Q: What does DFT-HSE06 give for Bi substituting for Te in a sheet of Te2SeO7 (1 in 8)?
A: The E$_{vac}$ − E$_{CBM}$ is 7.71 eV.

Task: estimate the DFT-r2SCAN result for the (010) facet of HgBa$_2$O$_2$Br$_2$ [C2/m] (slab thickness = 8.5 Å).
Answer: theoretical direct gap E$_g$,dir 3.669 eV

Q: What does DFT-r2SCAN give for the (101) facet of ScBaAs [P4/nmm] (slab thickness = 11.9 Å)?
A: The mean nearest-neighbour distance is 2.925 Å, the height difference between the highest and lowest nuclei in the film is 10.80 Å and the shortest interatomic contact is 2.648 Å.

Q: What does DFT-HSE06 give for the Co$_{Ni}$ defect (9-fold site) in Ni$_{12}$Yb$_2$As$_7$ [P$\bar{6}$] (with 8.33% cobalt)?
A: The density of electronic states g(E) within roughly 0.4 eV on either side of the Fermi level is 0.396 states/eV per atom.

Q: What does r2SCAN0 give for the neutral v$_{Te}$ defect (site 1 of 2) in Cd$_5$S$_2$Te$_3$ [Imm2] (30-atom supercell)?
A: The theoretical maximum gap around the Fermi energy is 2.394 eV and the theoretical energy gap between occupied and unoccupied states is 2.394 eV.

Task: estimate the DFT-PBEsol result for the Zn$_{Si}$ defect in BaSi$_2$ [P4$_3$32] (1/32 substitution).
Answer: theoretical energy gap between occupied and unoccupied states 0.098 eV

Task: estimate the DFT-PBEsol result for K2MgGeSe4 [I-42m].
Answer: CBM effective mass 0.50 m₀

Q: What does DFT (LDA) give for the neutral v$_{Y}$ defect (next to 3 Ge and 3 Te) in GaY$_8$Ge$_3$Te$_4$ [R$\bar{3}$m] (pure-element reservoirs, 32-atom supercell) (remark: doubtful: it includes the strain energy of another functional's geometry)?
A: The energy of formation is 4.85 eV.

Task: estimate the DFT-PBEsol result for antiperovskite SnBa$_3$O.
Answer: longitudinal wave speed c$_L$ in a polycrystal 3.711 km/s, polycrystalline shear wave velocity 2.220 km/s and elastic Debye temperature θ$_D$ 230.9 K

Task: estimate the PBEsol+DMFT result for a neutral Al vacancy (8-fold site) in Ru3CoAl4 [P4/mmm] (32-atom cell).
Answer: maximum long-time d-shell magnetic moment in the paramagnetic phase 0.214 Bohr magnetons and largest instantaneous d-shell magnetic moment 1.442 Bohr magnetons

Q: What does DFT-r2SCAN give for SnPb$_2$S$_2$Se [Pm]?
A: The length of lattice vector a is 5.986 Å, the b is 6.017 Å and the cell parameter along the c axis is 9.529 Å.

Q: What does PET-OMat-S (machine-learned potential) give for the neutral Hf$_{Zr}$ defect in TiZr$_2$HfSi$_8$ [Amm2] (pure-element reservoirs, 36-atom supercell)?
A: The energy of formation is 0.28 eV.

Q: What does r2SCAN+D3(BJ) give for Ru$_6$NbTa$_2$Ti$_3$ [Fmm2]?
A: The density of electronic states g(E) within roughly 0.4 eV on either side of the Fermi level is 1.012 states/eV per atom.

Task: estimate the AM05 result for GaLiS$_2$ [I$\bar{4}$2d] (remark: doubtful: it includes the strain energy of another functional's geometry).
Answer: E$_{form}$ -0.98 eV atom⁻¹

Q: What does r2SCAN+SOC give for the (100) surface of HfNb6Mo2 [C2/m] (9.8 Å film)?
A: The E$_{vac}$ − E$_F$ is 3.81 eV.

Task: estimate the HISS+SOC result for RhTa [P4/mmm].
Answer: density of electronic states g(E) within roughly 0.2 eV on either side of the Fermi level 0.619 states/eV per atom and mean magnitude of the group velocity on the Fermi surface 7.236 10⁵ m/s

Q: What does DFT-r2SCAN give for the (101) surface of Zr4NiCu [P4/mcc] (4.0 Å film)?
A: The density of electronic states g(E) within roughly 0.2 eV on either side of the Fermi level is 1.187 states/eV per atom.

Q: What does optB88-vdW give for the La$_{Sc}$ defect in Sc$_2$AsS [R$\bar{3}$m] (1/14 substitution) (remark: doubtful: it includes the strain energy of another functional's geometry)?
A: The substitutional energy is 0.34 eV.

Q: What does PBEsol+DMFT give for the (11$\bar{2}$0) facet of NiPtO$_2$ [R$\bar{3}$m] (slab thickness = 8.5 Å) (remark: not the ground state)?
A: The theoretical band gap is 0.00 eV.

Task: estimate the DFT-r2SCAN result for the neutral Li$_{i}$ defect in AuK$_5$I$_4$ [I4/mmm] (pure-element reservoirs, 30-atom supercell).
Answer: energy of formation 1.05 eV

Q: What does MVS give for a neutral Te vacancy (site 1 of 3) in Mg2Cd2SeTe3 [C2] (32-atom cell)?
A: The theoretical maximum gap around the Fermi energy is 2.289 eV and the theoretical energy gap between occupied and unoccupied states is 2.289 eV.

Q: What does DFT-HSE06 give for the (110) facet of Fr$_2$TeS$_2$ [Cmc2$_1$] (slab thickness = 12.8 Å)?
A: The E$_{vac}$ − E$_{CBM}$ is 1.57 eV.

Q: What does DFT (LDA) give for the neutral Zn$_{Si}$ defect in AlZn$_2$CaSi [I$\bar{4}$m2] (25-atom supercell)?
A: The density of electronic states g(E) within roughly 0.4 eV on either side of the Fermi level is 0.272 states/eV per atom.

Q: What does r2SCAN+rVV10+SOC give for Ge$_2$SnF$_8$ [C2/m]?
A: The atomic volume is 14.8 Å^3/atom.

Q: What does DFT-r2SCAN give for the (001) facet of BeP$_2$ [P2$_1$/c] (slab thickness = 3.4 Å)?
A: The IP is 5.60 eV.

Q: What does SevenNet-l3i5 (machine-learned potential) give for HfBi$_2$Cu$_2$O$_4$SeS [Cmcm]?
A: The E$_{form}$ is -1.42 eV atom⁻¹.

Task: estimate the DFT-r2SCAN result for the (100) surface of Hf5TiN5 [C2/m] (14.1 Å film).
Answer: mean nearest-neighbour distance 2.147 Å, height difference between the highest and lowest nuclei in the film 12.69 Å and shortest interatomic contact 1.991 Å

Task: estimate the PET-OMat-S (machine-learned potential) result for Co$_3$Ta$_2$ [Fdd2].
Answer: atomic volume 13.4 Å^3/atom

Task: estimate the DFT-HSE06 result for MoZr$_4$HfN$_6$ [Pm].
Answer: density of electronic states g(E) within roughly 0.4 eV on either side of the Fermi level 0.311 states/eV per atom

Q: What does MS0 give for the Ta$_{W}$ defect (site 1 of 2) in W$_3$O$_8$ [P2/c] (with 16.7% tantalum) (remark: doubtful: the average over energy may be far from the value at the Fermi level itself, and can even change the other way)?
A: The density of electronic states g(E) within roughly 0.4 eV on either side of the Fermi level is 0.344 states/eV per atom.

Task: estimate the PBEsol+DMFT result for the (010) facet of CoZr$_2$S$_4$ [Cm] (slab thickness = 5.4 Å).
Answer: maximum long-time d-shell magnetic moment in the paramagnetic phase 1.639 Bohr magnetons and largest instantaneous d-shell magnetic moment 1.870 Bohr magnetons

Q: What does r2SCAN+D3(BJ) give for a sheet of ReMoTaSe$_6$ [Cm] (2 layers thick)?
A: The energy of cleavage is 0.48 J/m^2.